Simulation summary

Task: estimate the HSE06 result for tetragonal YCuOTe (space group No. 129).
Answer: frequency of the lowest Γ-point optical mode (negative values denote imaginary frequencies) 57.72 cm⁻¹

Task: estimate the HSE06 result for hexagonal IrCu$_{3}$ (space group No. 194).
Answer: computed band-gap energy 0.00 eV

Q: What does r2SCAN give for Mg2Hg3Se3Te2 (space group R3m)?
A: The cell volume per atom is 30.7 A^3/atom.

Q: What does r2SCAN give for rhombohedral Y$_{3}$O (space group No. 167)?
A: The ab-plane electron-phonon resistivity at 300 K is 154.8 μΩ cm, the phonon-limited electrical resistivity ρ$_{c}$ at 300 K is 38.79 μΩ cm, the electron-phonon coupling strength λ is 0.442 and the average distance an electron travels between collisions at 300 K is 2.567 nm.

Task: estimate the SCAN result for triclinic ordered HfTeSe$_{0.5}$S$_{3.5}$ (space group No. 1) (remark: doubtful: it includes the strain energy of another functional's geometry).
Answer: mixing energy relative to HfTeSe$_{4}$ and HfTeS$_{4}$ in the C2/m structure -5.882 meV atom⁻¹

Task: estimate the Stillinger-Weber (force field) result for tetragonal ordered Zn$_{0.5}$Hg$_{0.5}$S (space group No. 122).
Answer: elastic tensor component C$_{44}$ 27.31 GPa, highest Γ-point phonon frequency of the simulation cell 448.8 cm⁻¹, Hill-averaged Poisson ratio 0.360, speed of sound (longitudinal, polycrystalline) 4.148 km s⁻¹, polycrystalline transverse sound velocity 1.939 km s⁻¹ and elastic-constant Debye temperature T$_{D}$ 230.8 K

Task: estimate the PET-MAD-S 1.6 (machine-learned potential) result for rhombohedral CaZnSbH (space group No. 166).
Answer: formation energy -0.65 eV per atom

Q: What does r²SCAN+D3(BJ) give for trigonal GeGaSbSe (space group No. 156) (remark: without LO-TO splitting)?
A: The ω$_{max}$(Γ) is 297 cm⁻¹.

Q: What does r²SCAN+D3(BJ) give for PtCl₃I (space group C2/m, #12) (+2.4% (001) biaxial strain) (remark: doubtful: this method may have relaxed the cell to another structure than the given one; without LO-TO splitting)?
A: The ω$_{max}$(Γ) is 331 cm⁻¹.

Task: estimate the MACE-MPA-0 (machine-learned potential) result for Au2As (space group Fm-3m) (remark: without LO-TO splitting).
Answer: ω$_{max}$(Γ) 77 cm⁻¹

Q: What does r2SCAN give for WTiSi2 (space group P4mm)?
A: The formation energy is -0.33 eV per atom.

Task: estimate the PET-OMat-S (machine-learned potential) result for monoclinic HgGa$_{2}$Se$_{2}$Te$_{2}$ (space group No. 5).
Answer: frequency of the lowest Γ-point optical mode (negative values denote imaginary frequencies) 38.34 cm⁻¹

Q: What does r2SCAN give for rhombohedral ordered Mg$_{0.5}$Cd$_{0.5}$S$_{0.5}$Te$_{0.5}$ (space group No. 160) ((0001) in-plane biaxial strain of +2%)?
A: The out-of-plane strain normal to (0001) is -1.458 %.

Q: What does r2SCAN give for Sb2Ga2AlN5 (space group R3m)?
A: The cell volume per atom is 14.6 A^3/atom.

Task: estimate the optB86b-vdW result for orthorhombic MgHg$_{2}$Se$_{3}$ (space group No. 36) (remark: doubtful: the gap is so narrow that the bands may be inverted).
Answer: hole effective mass m$_{h}$* harmonically averaged over directions 0.090 m_e

Q: What does SevenNet-0 (machine-learned potential) give for tetragonal NbRhPtPd (space group No. 119)?
A: The G$_{VRH}$ is 48.69 GPa, the aggregate Young's modulus Y (VRH) is 136.3 GPa, the elastic tensor component C$_{11}$ is 260.1 GPa, the elastic tensor component C$_{12}$ is 222.8 GPa, the elastic tensor component C$_{13}$ is 195.2 GPa and the elastic tensor component C$_{33}$ is 286.4 GPa.

Q: What does r²SCAN+rVV10 give for triclinic Ra$_{3}$Sr$_{3}$Te$_{2}$O$_{4}$ (space group No. 2)?
A: The computed band-gap energy is 2.08 eV.

Task: estimate the r2SCAN result for orthorhombic W$_{3}$S$_{8}$O (space group No. 65) (P = 6 GPa).
Answer: cell volume per atom 24.7 A^3/atom

Q: What does PBEsol give for monoclinic Al$_{4}$N$_{3}$P (space group No. 6) ((001) in-plane biaxial strain of +1.5%)?
A: The E$_{strained}$ − E$_{unstrained}$ is 4.912 meV atom⁻¹ and the mean in-plane stress (negative in compression) is 4.145 GPa.

Task: estimate the EAM (force field) result for Pt2AuCu (space group P4/mmm).
Answer: bulk modulus K 230 GPa

Q: What does r2SCAN give for rhombohedral ZrAl$_{3}$ (space group No. 166)?
A: The bulk modulus K is 112 GPa.

Q: What does r²SCAN+D3(BJ)-ATM give for trigonal SrSnWO$_{6}$ (space group No. 149)?
A: The formation energy is -2.45 eV per atom.

Q: What does PBEsol give for Ca2SiF8 (space group C2/m)?
A: The static relative permittivity is 7.0.

Task: estimate the HSE06+D3 result for trigonal Mg$_{2}$H$_{2}$O$_{3}$ (space group No. 164).
Answer: cell length a 3.037 Å, c 7.297 Å, density 2.809 g cm⁻³, avg. NN distance r$_{NN}$ 1.435 Å, d$_{min}$(O–first shell) 0.957 Å and maximum first-shell bond length around oxygen 2.129 Å